the AbbA CbbC-stacked GaSe-type Ga2SSe bilayer, upper layer Se-Ga-Ga-S and lower layer S-Ga-Ga-Se from the bottom (stacking written from the bottom layer up, anion sites capitalized) was studied in LDA (remark: not checked against measurements), where its valence band maximum relative to the vacuum above equals -5.930 eV and its conduction band minimum relative to the vacuum above equals -4.189 eV.

Within optB86b-vdW, monolayer HfS2 on a polar monolayer of CuInP2Se6 (√3×√3 on 1×1 cells, rotated by 30°, the polar layer strained to fit, the polar layer's dipole away from HfS2, which lies on its side without the Cu) (remark: not checked against measurements) is found to have a valence band maximum relative to the vacuum above of -5.662 eV and a conduction band minimum relative to the vacuum above of -5.319 eV.